Computed values

| Crystal | Case | Method | Remark | Base-10 logarithm of the forward reaction rate constant in s⁻¹ at 200 °C | Base-10 logarithm of the forward reaction rate constant in s⁻¹ at 300 °C | Base-10 logarithm of the forward reaction rate constant in s⁻¹ at 400 °C |
|---|---|---|---|---|---|---|
| dissociation of adsorbed N2O into adsorbed NO and N on Cl-precovered Mo(110) (8.9 Cl atoms per nm²) | lateral cell area: 1.12 nm² | harmonic transition-state theory on rev-vdW-DF2 | this method missed its lab check on clean surfaces' barriers; the layer rearranges into a higher form than its reference, and a lower one may exist; an adsorbed state may be short-lived | 8.7 | 9.5 | 10.1 |
| SiIN(CH3)2* → SiN(CH3)2* + I* on the Mo/Si-terminated (110) surface of tetragonal MoSi2 | - | harmonic transition-state theory on RPBE//rev-vdW-DF2 | an adsorbate has partly split; the saddle has no imaginary mode on a rigid slab | 13.0 | 13.1 | 13.1 |
| loss of cyclopentadienyl from Al(CH3CH(CH2)CH3)2(Cp)* to give Al(CH3CH(CH2)CH3)2* and (Cp)* on the Al termination of NiAl(100) | - | harmonic transition-state theory on rev-vdW-DF2 | this method missed its lab check on barriers; a bond is so stretched that an adsorbate may be little more than its pieces; an adsorbate's ring lies on the surface, and has nearly left its metal; the barrier may be far too high, as the path may not begin at the reactant's lowest pose; the path may not begin at the reactant's pose | -0.3 | 2.1 | 3.7 |
| reaction Ir(C2H4)2(acac)* → Ir(C2H4)(acac)* + C2H4* on Ir(111) precovered with 5.6 CO per nm² | 1.61 nm² cell, acac: acetylacetonate | harmonic transition-state theory on RPBE//rev-vdW-DF2 | may be too fast, as any rise to the separated fragments isn't counted; the reactant is unbound in this method, so this means little | 6.9 | 8.0 | 8.8 |